First-principles data

Q: What does PBE give for fluorite-type lutetium dihydride (remark: doubtful)?
A: The near-Fermi-level density of states (DOS, window half-width ≈ 0.4 eV) is 0.181 states/eV per atom.